Calculated properties

crystal & symmetry & case & functional & remark & substitutional energy [eV] \\
\hline
F$_{3}$PY$_{2}$ & Cmmm & silicon dopant on a phosphorus site (SiP), 1 in every 4 substituted & PET-OMat-S (machine-learned potential) & - & 2.53 \\
MoSe$_{4}$W & P-6m2 & antimony dopant on a molybdenum site (SbMo), -1.6% (0001) epitaxial strain, dopant fraction 1/4 & GGA-PBE & doubtful: it includes the strain energy of another functional's geometry & 5.59 \\
NbP$_{2}$Ta & Imm2 & sulfur dopant on a phosphorus site (SP) (next to 4 Nb and 2 Ta), 1 in every 18 substituted & GGA-PBEsol & doubtful & -0.32 \\
Sc4Ir7Si6 & Im-3m & Ti substituting for Sc, 1 in 8 & optB88-vdW & doubtful: it includes the strain energy of another functional's geometry & 0.91 \\
AlC$_{2}$Ta$_{3}$ & P6$_{3}$/mmc & boron dopant on a carbon site (BC), 1 in every 16 substituted & r²SCAN & doubtful: it includes the strain energy of another functional's geometry & 0.24 \\
HfMoSi$_{6}$Ta & P2 & lead dopant on a tantalum site (PbTa), 1 in every 4 substituted & GGA-PBE & doubtful: it includes the strain energy of another functional's geometry & 6.15 \\
Bi$_{2}$Cs & Fd-3m & cadmium dopant on a bismuth site (CdBi), 1 in every 16 substituted & PET-MAD-S 1.6 (machine-learned potential) & - & 0.19 \\
Mo6PtAl & Pm-3 & Zn substituting for Al, 1 in 4 & GGA-PBE & - & 1.07 \\
TiNbCo4 & F-43m & Ni substituting for Co, 1 in 16 & GGA-PBE & - & -0.04 \\
YScN2 & P3m1 & Zr substituting for Y (site 1 of 3), 1 in 9 & LDA & - & -0.87 \\
HfS$_{2}$Se$_{2}$Zr & P3m1 & arsenic dopant on a sulfur site (AsS) (next to 3 Hf), 1 in every 8 substituted & LDA & doubtful: it includes the strain energy of another functional's geometry & 2.64 \\
AlAsGaIn$_{2}$Sb$_{3}$ & Amm2 & silicon dopant on a gallium site (SiGa), 1 in every 4 substituted & GGA-PBE & doubtful: it includes the strain energy of another functional's geometry & 1.17 \\
C$_{3}$Mo$_{2}$Nb$_{3}$Ti & P3m1 & tantalum dopant on a titanium site (TaTi), 1 in every 4 substituted & GGA-PBE & - & 0.00 \\
PbRe2O6 & R-3m & In substituting for Re, 1 in 6 & GGA-PBE & doubtful & 0.00 \\
CuIrAl & Pmmm & Ag substituting for Cu, 1 in 8 & GGA-PBEsol & - & 0.32 \\
AuInTe$_{2}$ & P3m1 & zirconium dopant on an indium site (ZrIn), 1 in every 9 substituted & GGA-PBEsol & - & -0.17 \\
SnSi5 & I-4m2 & Sb substituting for Sn, 1 in 5 & AM05 & doubtful: it includes the strain energy of another functional's geometry & 0.45 \\
rock-salt PbTe & Fm-3m & Bi substituting for Pb, 1 in 16 & SevenNet-0 (machine-learned potential) & - & 0.52 \\
AsIn$_{3}$Sb$_{2}$ & P-3m1 & selenium dopant on an arsenic site (SeAs), 1 in every 4 substituted & WC & doubtful: it includes the strain energy of another functional's geometry & -0.85 \\
GeSi$_{3}$ & P3m1 & gallium dopant on a silicon site (GaSi) (next to 1 Ge and 3 Si), 1 in every 27 substituted & GGA-PBE & doubtful: it includes the strain energy of another functional's geometry & 0.35 \\
Ac$_{2}$PbZn & Fm-3m & lanthanum dopant on an actinium site (LaAc), 1 in every 16 substituted & r²SCAN & - & -0.12 \\
HfZrCN & P3m1 & Na substituting for Hf, 1 in 9 & r²SCAN & - & 4.59 \\
GeSe2 & P-3m1 & Cr substituting for Ge, 1 in 9 & r2SCAN+rVV10 & doubtful: it includes the strain energy of another functional's geometry & -1.22 \\
layered Li$_{2}$MnO$_{3}$ & C2/m & nitrogen dopant on an oxygen site (NO) (site 2 of 2), 1 in every 18 substituted & r²SCAN & - & 4.69 \\
Al$_{2}$AsGa$_{2}$N$_{2}$P & P2 & antimony dopant on a phosphorus site (SbP), 1 in every 4 substituted & PET-OMAD-S (machine-learned potential) & - & 1.85 \\
scandium aluminate & R32 & zinc dopant on an aluminum site (ZnAl), 1 in every 8 substituted & GGA-PBE & - & 5.65 \\
lithium fluoride & - & hydrogen dopant on a fluorine site (HF), 1 in every 27 substituted & GGA-PBEsol & doubtful: it includes the strain energy of another functional's geometry & 5.15 \\
aluminum antimonide & - & phosphorus dopant on an antimony site (PSb), 1 in every 16 substituted & LAK & doubtful: it includes the strain energy of another functional's geometry & -0.55 \\
libethenite Cu$_{2}$HO$_{5}$P & - & nitrogen dopant on an oxygen site (NO) (site 2 of 4), 1 in every 20 substituted & GGA-PBE & doubtful & 3.63 \\
SSb$_{2}$Te$_{2}$ & R3m & chlorine dopant on a sulfur site (ClS), 1 in every 7 substituted & PBE+D3 & doubtful: it includes the strain energy of another functional's geometry & -0.39 \\
LiNaNbO$_{6}$Sb & R3 & molybdenum dopant on an antimony site (MoSb), 1 in every 4 substituted & r²SCAN & doubtful: it includes the strain energy of another functional's geometry & -1.64 \\
HgZnS2 & P3m1 & Ga substituting for Zn, 1 in 9 & GGA-PBE & - & 0.88 \\